Calculated properties

According to r2SCAN, Ti4SbAs2P (space group P-3m1) has a bulk elastic modulus of 111 GPa. At the r2SCAN+rVV10 level, SrLaAuTe3 (space group No. 62) shows a nearest-neighbour bond length d(Au–Te) of 2.69 Å, a nearest-neighbour bond length d(La–Te) of 3.25 Å and a nearest-neighbour bond length d(Sr–Te) of 3.37 Å.